DFT results

compound  case  theory  remark  result
AlN (10-10) surface, otherwise clean  reaction H2O(g) + H* → OH* + H2(g) (exchange with a surface group; the molecule's H atom bonds to the surface group's H atom, and the rest of the molecule stays on the surface) at a surface Al atom, 1.23 nm² surface cell  r²SCAN+rVV10  -  zero-point correction to the activation barrier (from the adsorbed state) -0.10 eV; zero-point correction to the transition-state energy (relative to the separated reactants) 0.01 eV; zero-point correction to the adsorption energy before reaction 0.11 eV; zero-point correction to the reaction energy (from the separated reactants to the separated products) -0.11 eV
α-cristobalite SiO2(101) terminated by 4.9 non-geminal single silanol groups per nm²  reaction O-Sb(NMe2)2* + H2O + H2O → O-Sb(NMe2)(OH)* + HNMe2 + H2O (co-reactant's ligand exchange; following O-H* + Sb(NMe2)3 → O-Sb(NMe2)2* + HNMe2; the grafted Sb is bonded to one O of the surface), 1.63 nm² surface cell  r²SCAN+rVV10  -  zero-point correction to the activation barrier (from the adsorbed state) -0.13 eV; zero-point correction to the transition-state energy (relative to the separated reactants) 0.08 eV; zero-point correction to the co-adsorption energy of both molecules before reaction 0.21 eV; zero-point correction to the reaction energy (from the separated reactants to the separated products) 0.07 eV
aminated monoclinic-phase HfO2(001) whose surface holds 3.8 bridging NH2 and 3.8 bridging OH per nm²  etch step *Hf + *OH + HF(g) + NH3(g) → *Hf-F + H2O(g) + NH3(g) (HF turning OH into H2O, with NH3 as the proton's relay), 1.06 nm² surface cell  r²SCAN+rVV10  the path doesn't form the gaseous product; the surface is metastable, as it has a lower form  zero-point correction to the activation barrier (from the adsorbed state) -0.07 eV; zero-point correction to the transition-state energy (relative to the separated reactants) 0.11 eV
hydroxylated monoclinic ZrO2(001), with 7.5 bridging OH per nm²  reaction O-H* + WF6 → O-WF5* + HF (first ligand exchange), 1.07 nm² supercell  r²SCAN+rVV10  -  zero-point correction to the activation barrier (from the adsorbed state) -0.11 eV; zero-point correction to the transition-state energy (relative to the separated reactants) -0.05 eV; zero-point correction to the adsorption energy before reaction 0.06 eV; zero-point correction to the reaction energy (from the separated reactants to the separated products) -0.06 eV
clean Ge(001)-(2×1) apart from the reaction site  reaction SbH* → Sb* + H* (decomposition of an adsorbed fragment; the group's H moves to a surface Ge atom that is three or more bonds from its site) bridging neighbouring atoms of two dimers in one row (Ge and Ge), 2.56 nm² surface cell  r²SCAN+rVV10  -  zero-point correction to the activation barrier -0.10 eV; zero-point correction to the reaction energy 0.02 eV
bare r-SnO2(110) (r = rutile)  ligand transfer O* + CF4 → O-CF3* + F*, which hands F to a top Sn atom (originally bonded to 5 O), 1.29 nm² surface cell  r²SCAN+rVV10  sensitive to the slab's thickness  zero-point correction to the activation barrier (from the adsorbed state) -0.03 eV; zero-point correction to the transition-state energy (relative to the separated reactants) -0.01 eV; zero-point correction to the adsorption energy before reaction 0.02 eV; zero-point correction to the reaction energy (from the separated reactants to the product) 0.02 eV
Si(100)-(2×1), with one Cl on each dimer atom  etch step (*Si)2(*SiCl)SiCl + HCl(g) → (*Si)2SiCl2 + *SiHCl (HCl breaking the Si-Si dimer bond; doped with As; As in place of a subsurface Si, two bonds from the site), 1.18 nm² cell  r²SCAN+rVV10  a state is metallic, and so sensitive to the k-mesh  zero-point correction to the activation barrier (from the adsorbed state) -0.05 eV; zero-point correction to the transition-state energy (relative to the separated reactants) -0.04 eV; zero-point correction to the adsorption energy before reaction 0.01 eV
bare MgO film surface, (100) orientation  reaction Si2Cl6 → SiCl3* + SiCl3* (dissociative adsorption; SiCl3 = trichlorosilyl), 1.41 nm² surface cell  r²SCAN+rVV10  -  zero-point correction to the activation barrier (from the start of the path) -0.02 eV; zero-point correction to the transition-state energy (relative to the separated reactants) 0.00 eV; zero-point correction to the reaction energy (from the separated reactants to the product) 0.02 eV
clean Si0.5Ge0.5(001)-(2×1) surface of a layer commensurate with the silicon lattice (−2.0% in-plane strain)  reaction SiH3CH3(g) → SiH2CH3* + H* (dissociative adsorption; SiH2CH3 goes to the Ge atom and H to the Si atom) at the two atoms of one dimer (bare Si and bare Ge), 2.36 nm² surface cell  r²SCAN+rVV10  one random arrangement of the alloy  zero-point correction to the activation barrier (from the adsorbed state) -0.03 eV; zero-point correction to the transition-state energy (relative to the separated reactants) 0.00 eV; zero-point correction to the adsorption energy before reaction 0.03 eV; zero-point correction to the reaction energy (from the separated reactants to the product) 0.04 eV
bare (10-10) surface of wurtzite ZnO  reaction InMe2* → InMe* + Me* (further dissociation; following InMe3 → InMe2* + Me*; the grafted In is bonded to two O of the surface), 1.34 nm² surface cell  r²SCAN+rVV10  -  zero-point correction to the activation barrier -0.02 eV; zero-point correction to the reaction energy -0.01 eV
β-Si3N4(0001) with NH2 and NH coverages of 6.0 and 6.0 nm⁻²  etch step (*N)2(*NH)Si(OCH3) + HF(g) + H2O(g) → (*N)2(*NH)SiF + CH3OH(g) + H2O(g) (HF replacing OCH3, with H2O as the proton's relay), 1.50 nm² surface cell  r²SCAN+rVV10  a proton is already shared or passed in the adsorbed state  zero-point correction to the activation barrier (from the adsorbed state) 0.08 eV; zero-point correction to the co-adsorption energy of both molecules before reaction 0.15 eV
(100) surface of β-ZrF4  ligand transfer F* + HCOOH → HCOO* + HF, which hands HCOO to a top Zr atom (originally bonded to 6 F), 1.54 nm² surface cell  r²SCAN+rVV10  the saddle may be that of another motion  zero-point correction to the activation barrier (from the adsorbed state) -0.09 eV; zero-point correction to the transition-state energy (relative to the separated reactants) -0.01 eV
hydroxylated α-Al2O3 (0001) with a bridging OH density of 15.3 nm⁻²  reaction O-H* + Al(iPr)3 → O-Al(iPr)2* + C3H8 (first ligand exchange), 1.37 nm² supercell  r²SCAN+rVV10  the saddle covers only part of the step  zero-point correction to the activation barrier (from the adsorbed state) -0.12 eV; zero-point correction to the transition-state energy (relative to the separated reactants) -0.12 eV
fluorinated rutile GeO2(110) slab with a terminal F density of 5.6 nm⁻² and a bridging F density of 5.6 nm⁻²  etch step *GeF + HCl(g) → *GeF-Cl + H (on 1 O) (HCl splitting its H-Cl bond), 1.07 nm² surface cell  r²SCAN+rVV10  other bonds change too; sensitive to the slab's thickness  zero-point correction to the activation barrier (from the adsorbed state) -0.03 eV; zero-point correction to the transition-state energy (relative to the separated reactants) -0.01 eV; zero-point correction to the reaction energy (from the separated reactants to the product) 0.14 eV
bare Al(111)  reaction InMe3 → InMe2* + Me* (dissociative adsorption), 1.10 nm² cell  r²SCAN+rVV10  -  zero-point correction to the activation barrier (from the adsorbed state) -0.01 eV; zero-point correction to the transition-state energy (relative to the separated reactants) 0.01 eV; zero-point correction to the adsorption energy before reaction 0.02 eV; zero-point correction to the reaction energy (from the separated reactants to the product) 0.02 eV
clean Ge(001)-2×1  reaction AsH3(g) → AsH2* + H* (dissociative adsorption; AsH2 goes to the Ge atom and H to the P atom) at the two atoms of one dimer (bare Ge and bare P), 2.56 nm² cell  r²SCAN+rVV10  the adsorbed state is at another site  zero-point correction to the activation barrier (from the adsorbed state) -0.09 eV; zero-point correction to the adsorption energy before reaction 0.06 eV
H-covered In0.5Ga0.5P(001)-2×2  reaction Ga(C2H5)3(g) + H* → Ga(C2H5)2* + C2H6(g) (exchange with a surface group; the molecule's C atom bonds to the surface group's H atom, and the rest of the molecule stays on the surface) at a surface P atom, one H on each dimer, 1.28 nm² cell  r²SCAN+rVV10  one random arrangement of the alloy  zero-point correction to the activation barrier (from the adsorbed state) -0.07 eV; zero-point correction to the transition-state energy (relative to the separated reactants) -0.06 eV; zero-point correction to the adsorption energy before reaction 0.01 eV; zero-point correction to the reaction energy (from the separated reactants to the separated products) 0.06 eV
NH-terminated TiN(111) with NH at every N site of the next layer  reaction N-H* + SiH(NMe2)3 → N-SiH(NMe2)2* + HNMe2 (first ligand exchange), 0.93 nm² surface cell  r²SCAN+rVV10  -  zero-point correction to the activation barrier (from the adsorbed state) 0.08 eV; zero-point correction to the transition-state energy (relative to the separated reactants) 0.09 eV; zero-point correction to the adsorption energy before reaction 0.01 eV; zero-point correction to the reaction energy (from the separated reactants to the separated products) 0.01 eV
bare Ge(001)-2×1 surface  reaction H2O(g) → OH* + H* (dissociative adsorption; OH goes to the Ge atom and H to the Sn atom) at the two atoms of one dimer (bare Ge and bare Sn), 2.56 nm² surface cell  r²SCAN+rVV10  -  zero-point correction to the activation barrier (from the adsorbed state) -0.18 eV; zero-point correction to the transition-state energy (relative to the separated reactants) -0.08 eV; zero-point correction to the adsorption energy before reaction 0.10 eV; zero-point correction to the reaction energy (from the separated reactants to the product) -0.04 eV
GaN(10-10) (clean surface)  etch step (*N)2(*NH)GaF → the surface without it + GaF(g) (GaF leaving; once the site has reacted with 1 HF), 0.99 nm² surface cell  r²SCAN+rVV10  it's only for a move to another site; the saddle may be that of another motion  zero-point correction to the activation barrier -0.07 eV